## La2LiZnSi2 in P-6m2, no. 187
DFT-r2SCAN results
resistivity from phonons at 300 K (in the basal plane): 89.77 μΩ cm
resistivity from phonons at 300 K (along c): 107.5 μΩ cm
electron-phonon coupling constant λ: 0.586
electrons' mean free path at 300 K: 2.871 nm

## Ba2Al7Si in P-4m2
DFT-r2SCAN results
resistivity from phonons at 300 K (in the basal plane): 21.55 μΩ cm
resistivity from phonons at 300 K (along c): 279.1 μΩ cm
electron-phonon coupling constant λ: 0.451
electrons' mean free path at 300 K: 7.744 nm

## Rh2Cu in I4/mmm, no. 139
DFT-PBEsol results
resistivity from phonons at 300 K (in the basal plane): 12.80 μΩ cm
resistivity from phonons at 300 K (along c): 12.61 μΩ cm
electron-phonon coupling constant λ: 0.430
electrons' mean free path at 300 K: 4.830 nm

## BaSrZn2Ge2 in P-3m1, no. 164
DFT-r2SCAN results
remark: doubtful
resistivity from phonons at 300 K (in the basal plane): 63.40 μΩ cm
resistivity from phonons at 300 K (along c): 285.9 μΩ cm
electron-phonon coupling constant λ: 0.196
electrons' mean free path at 300 K: 9.534 nm

## BaAgSi in P63/mmc, no. 194
DFT-r2SCAN results
resistivity from phonons at 300 K (in the basal plane): 22.76 μΩ cm
resistivity from phonons at 300 K (along c): 160.7 μΩ cm
electron-phonon coupling constant λ: 0.430
electrons' mean free path at 300 K: 5.078 nm

## Ti4InC2P in P-6m2, no. 187
DFT-r2SCAN results
resistivity from phonons at 300 K (in the basal plane): 17.43 μΩ cm
resistivity from phonons at 300 K (along c): 57.29 μΩ cm
electron-phonon coupling constant λ: 0.321
electrons' mean free path at 300 K: 7.042 nm

## Nb2MoCu in P4/mmm
DFT-r2SCAN results
resistivity from phonons at 300 K (in the basal plane): 26.81 μΩ cm
resistivity from phonons at 300 K (along c): 24.49 μΩ cm
electron-phonon coupling constant λ: 0.614
electrons' mean free path at 300 K: 4.096 nm

## Zr4AuAlN2 in P-6m2, no. 187
DFT-r2SCAN results
resistivity from phonons at 300 K (in the basal plane): 28.89 μΩ cm
resistivity from phonons at 300 K (along c): 95.36 μΩ cm
electron-phonon coupling constant λ: 0.453
electrons' mean free path at 300 K: 5.769 nm

## LaZrAs2 in R-3m, no. 166
DFT-r2SCAN results
resistivity from phonons at 300 K (in the basal plane): 25.75 μΩ cm
resistivity from phonons at 300 K (along c): 27.42 μΩ cm
electron-phonon coupling constant λ: 0.343
electrons' mean free path at 300 K: 6.741 nm

## ScZn3 in P63/mmc, no. 194
DFT-r2SCAN results
resistivity from phonons at 300 K (in the basal plane): 24.25 μΩ cm
resistivity from phonons at 300 K (along c): 18.79 μΩ cm
electron-phonon coupling constant λ: 0.396
electrons' mean free path at 300 K: 6.518 nm

## Ti2HfSb in P4/mmm, no. 123, cell parameters taken from Ti2NbSb
DFT-PBEsol results
resistivity from phonons at 300 K (in the basal plane): 48.15 μΩ cm
resistivity from phonons at 300 K (along c): 43.40 μΩ cm
electron-phonon coupling constant λ: 0.505
electrons' mean free path at 300 K: 2.886 nm

## WMoSi2 in P4mm, no. 99
DFT-r2SCAN results
resistivity from phonons at 300 K (in the basal plane): 18.38 μΩ cm
resistivity from phonons at 300 K (along c): 23.89 μΩ cm
electron-phonon coupling constant λ: 0.255
electrons' mean free path at 300 K: 11.54 nm